DFT results

| Formula | Space group | Case | Functional | Remark | Result |
|---|---|---|---|---|---|
| standard-density a-SiO2 network prepared by the bond-switch technique | - | one HF molecule | transition-state theory on r2SCAN+rVV10 | not checked against measurements; the glass is a bond-switching model; uncertain by an order of magnitude or more; a real film may be far more permeable | base-10 logarithm of the dilute-gas permeability P in mol/(m s Pa) at 200 °C, median across 5 cells -14.7; base-10 logarithm of the dilute-gas permeability P in mol/(m s Pa) at 400 °C, median across 5 cells -14.7; base-10 logarithm of the dilute-gas permeability P in mol/(m s Pa) at 900 °C, median across 5 cells -14.7 |
| hexagonal lanthanum(III) oxide | - | defect pair of N on the O site and N on the O site (N_O–N_O), charge +2, at a 6-fold site of O and a 4-fold site of O, Cs symmetry, local vibrational mode: the only one, mainly a stretch of N-N | PBEsol at r2SCAN's lattice | its lab check passed, but had no case like this | wave number within the harmonic approximation 1472 cm-1 |
| formation of cyclo[CH2CH2CHCHCH]* and H* from cyclo[CH2CH2CH2CHCH]* on the Ir(100) facet | - | - | RPBE//rev-vdW-DF2 | not checked against measurements | ΔE_rxn (species adsorbed separately) -0.26 eV |
| reaction 5 Ta(CH3)3Cl2(g) + 25/3 NH3(g) → Ta5N6(s) + 7/6 N2(g) + 15 CH4(g) + 10 HCl(g) | - | - | rev-vdW-DF2 | this method missed its lab check, putting depositions too far uphill | reaction energy from total electronic energies -11.41 eV; free energy change of the reaction at 200 °C, 1 bar of each gas -18.43 eV; free energy change of the reaction at 300 °C, 1 bar of each gas -19.61 eV; free energy change of the reaction at 400 °C, 1 bar of each gas -20.77 eV |
| wurtzite gallium(III) nitride | - | defect pair of Cd on the Ga site and Ca on the Ga site (Cd_Ga–Ca_Ga), charge +1, spin 3/2, about C1 symmetry, nucleus: Ca with 4 N at 2.19 to 2.26 Å, part of the defect, 2.26 Å from the atom with the most spin | DD-PBE0 on HSE06 geometries | a state with opposed spins is lower; the ground state is unsure | calcium-43 NQCC -2.70 MHz; integrated spin magnetization in the atom's Voronoi volume 0.067 electrons |
| aqueous conversion of [Zr(C3H4O3)(H2O)6]²⁺ (square antiprismatic, singlet, ligand bound by 1 alcohol O and 1 carboxyl O) to [Zr(C3H5O3)(OH)(H2O)4]²⁺ (pentagonal bipyramidal, singlet, ligand bound by 1 alcohol OH and 1 carboxyl O, protonated at coordinated alcohol O) | - | balanced by liquid water; ligand, in any protonation state: L-lactate | ωB97M-V/SMD//B3LYP-D4 with no outer waters | not checked against measurements | standard-state Gibbs free energy change (25 °C) -1.4 kJ mol⁻¹ |
| a bilayer of α-In2Se3-type In2Te3 (fourfold side up) on α-In2Se3-type In2Te3 (fourfold side down) sliding from AbBcA BcAaB to AbBcA CaBbC stacking | - | sites lettered from the bottom, anions in capitals | rev-vdW-DF2 | not checked against measurements; a layer's own planes slip at some shifts, so it may keep its form only by symmetry | lattice constant set equal to that of the freestanding monolayer 4.347 Å |
| (112) symmetric tilt grain boundary about the [1-10] axis in θ-CuAl2, with Ag replacing Cu | - | segregant areal density 1.21 nm^-2 | DFT-PBEsol | not checked against measurements; may include another fault beside the boundary; a lower structure may exist | segregation energy at the most favorable site relative to the corresponding bulk CuAl2 site, negative if segregating -0.38 eV |
| water attack on cluster-modeled SiGe (Ge(SiH3)(OH)2-SiH3) with Ge-Si bond rupture in aqueous solution | - | model with 4 extra explicit waters, reacting associatively in pure water | ωB97M-V/SMD//B3LYP-D4 | this method missed its lab check; in ωB97M-V/SMD it lies below a neighboring minimum, so is no barrier from that side | ΔG‡(TS1) relative to separated reactants (Ge–O formation + 2 H transfers, 25 °C) 88.8 kJ mol⁻¹ |
| product complex of the gas-phase ligand exchange Ni(acac)2 + AlI3 → Ni(acac)I + Al(acac)I2 | - | triplet; acac: acetylacetonate | PBE0-D3(BJ)//ωB97X-D3(BJ) | not checked against measurements; a ground state's spin is unsure | enthalpy change from the free reactants at 298 K -201.7 kJ mol⁻¹ |
| H-terminated Si(100)-(2×1) (one H per dimer atom) | - | etch step (*Si)2(*SiH)SiBr + Br2(g) → (*Si)(*SiH)SiBr2 + *SiBr (Br2 breaking the Si-Si back bond), A_cell = 1.18 nm² | RPBE//r2SCAN+rVV10 | not checked against measurements | adsorption energy E_ads before reaction (negative = exothermic) 0.09 eV; E_rxn (product minus isolated reactants) 0.27 eV |
| WOCl4* → WCl4* + O* on Si-terminated tetragonal WSi2(112) with 12.1 O/nm² preadsorbed | - | slab cell with a surface area of 1.24 nm² | optB88-vdW//rev-vdW-DF2 | the same calculation in rev-vdW-DF2 missed its lab check on clean surfaces' barriers; the surface itself rearranges; it may split as it lands; the barrier may be far too high, as the path may not begin at the reactant's lowest pose; the layer rearranges into a higher form than its reference, and a lower one may exist; may include a further rebuilding of the surface | ETS − EIS, with the adsorbed reactant as initial state 2.28 eV |
| γ-InSe (R3m) with 2 % of the Se atoms substituted by As, i.e. 3.4×10²⁰ As per cm³ | - | bulk layered crystal, periodic neutral dopants, site beside 3 In (lower half of its layer, along z), undoped r2SCAN+rVV10 lattice, site symmetry 3m, no SOC | LAK on r2SCAN+rVV10 geometries | the same calculation in HSE06 missed its lab check; another form is close in energy, and other methods may prefer it | calculated energy gap change due to doping, between the band edges of host character -0.066 eV |
| Al7BN8 | Cm, monoclinic | Ru on the Al site (Ru_Al), alloy with ordered site occupancy, 4b crystallographic site with 4 adjacent nitrogen atoms, 1.90 Å away on average | DFT-r2SCAN | the spin is unsure | Ru site-projected magnetic moment inside the PAW augmentation sphere, defect charge +2 0.63 μB; Ru site-projected magnetic moment inside the PAW augmentation sphere, defect charge 0 0.74 μB; Ru site-projected magnetic moment inside the PAW augmentation sphere, defect charge -1 1.33 μB |
| MgO | Fm-3m | Ni on Mg's site, net spin 1 μB at charge +1 and 2 μB at charge 0 | HSE06 + one-dimensional multiphonon theory | the carrier changes its orbital on the way; from an extrapolated curve; other routes probably dominate; such values missed their lab check badly, and real capture can be far faster | direct non-radiative multiphonon capture cross-section for holes at 300 K, defect initially in charge state 0 4.5e-19 cm²; direct non-radiative multiphonon capture cross-section for holes at 150 K, defect initially in charge state 0 6.4e-19 cm²; direct non-radiative multiphonon capture cross-section for holes at 450 K, defect initially in charge state 0 3.5e-19 cm²; direct multiphonon hole capture coefficient at 300 K for the defect in charge state 0 3.5e-12 cm³/s; local Arrhenius activation energy of the cross-section for capturing a hole at charge 0, near 300 K -0.01 eV |
| CH3C(CH)O adsorbed on the Al/Cu-terminated (001) surface of η2-CuAl, indexed with b < c < a | - | - | rev-vdW-DF2 | - | total net Bader charge summed over the adsorbate atoms -1.61 e; ΔΦ upon adsorption (1 adsorbate per 1.23 nm²) -0.28 eV; highest adsorbate normal-mode frequency (harmonic approximation) 3055 cm-1 |
| P42/nmc tetragonal HfO2 containing 3.12% calcium and 3.12% molybdenum on the metal sites | - | zero stress, one Hf30CaMoO64 special quasirandom structure (SQS) | DFT (LDA) | not checked against measurements | shortest cell edge in the pseudocubic setting 5.011 Å; second-longest pseudocubic lattice parameter 5.024 Å; longest pseudocubic lattice parameter 5.104 Å |
| missing O atom near the interface of a Si4O5N2 film on Si(001) | - | 2-coordinated site (all Si) in amorphous Si4O5N2, 4.7 Å away from interface 1 | TASK | one site in one model; one charge is only metastable; the defect moves or rebonds away from this site; its rebonding leaves an atom further out short of a bond; not converged with the cell's size; the same calculation in HSE06 missed its lab check | (+2/+1) charge transition level above the Si VBM -0.78 eV |
| the reaction cyclo[CH(SiH)CHCHCHCH]* → cyclo[CH(Si)CHCHCHCH]* + H* on Si-terminated HfSi(210) (axes b < c < a) | - | - | r2SCAN+rVV10//rev-vdW-DF2 | the same calculation in rev-vdW-DF2 missed its lab check | ETS − EIS, with the adsorbed reactant as initial state 0.69 eV |
| amorphous InGaZnO_x (In/Ga/Zn molar ratio 3/1/1) | - | O atom (neighbours Ga at 1.90 Å (which has 5 O), In at 2.01 Å (4 O), In at 2.03 Å (5 O); 2.67 Å from the defect) at an O vacancy (charge 0; the missing O was bonded to 4 In; nearest metals In at 1.9 Å, In at 2.3 Å, In at 2.6 Å, In at 2.6 Å and In at 2.8 Å) | DFT-r2SCAN | not checked against measurements; a learned potential made the glass; it may ionize in a larger cell; with the core hole its sign may differ | O 1s binding energy shift in the initial-state approximation, relative to the O mean in the pristine film 0.00 eV; initial-state O 1s core-level binding energy shift relative to the same atom in the defect-free structure 0.27 eV |
| amorphous InGaZnO_x (In/Ga/Zn molar ratio 1/1/2) | - | In atom (with a share of the trapped electrons; neighbours O at 2.14, 2.24, 2.25 and 2.50 Å; nearest metal Zn at 2.92 Å; 3.23 Å from the defect) at interstitial H (charge -1; as a hydroxyl; nearest metals Zn at 2.4 Å, Zn at 2.5 Å, Zn at 2.5 Å, Ga at 2.5 Å and Zn at 2.9 Å) | HSE06 ΔSCF on r2SCAN geometries | not checked against measurements; a learned potential made the glass; it may ionize in a larger cell; metals trap two of the electrons, and in HSE06 such forms are almost never as stable as charge +1; without the cell's charged background, about 0.2 eV higher per unit of positive charge | XPS chemical shift ΔEb of the In 3d level relative to its mean in the defect-free film -1.40 eV |
| F interstitial in amorphous In-Ga-Zn-O (In:Ga:Zn = 3:2:1) | - | site average | HSE06 (relaxed in HSE06) | a learned potential made the glass; not checked against measurements; a lower hop is often missed; one hop doesn't show how mobile it is | smallest single-hop migration energy barrier for F at charge -1 0.97 eV |
| h-boron nitride | P63/mmc, hexagonal | defect pair of Mg on the B site and a B antisite on the N site (Mg_B–B_N), at the measured lattice, charge +2, spin 1/2, about Cs symmetry, nucleus: N with 4 B at 1.53 to 1.62 Å, 1.62 Å from the atom with the most spin | r2SCAN on HSE06 geometries | in a test radical the isotropic part was over 25% off the all-electron value | a_iso(¹⁴N) 12.1 MHz; dipolar hyperfine coupling T of ¹⁴N (A∥ = A_iso + 2T) 1.73 MHz |
| a 4-atom Ta cluster on Rh(111) | - | unreacted with the surface | RPBE | the same calculation in r2SCAN+rVV10 missed its lab check | heaped or upright minus flat-lying energy difference 1.28 eV |